Calculated properties

- Au4B (space group R-3m, rhombohedral): r2SCAN meta-GGA volume per atom 16.3 A^3/atom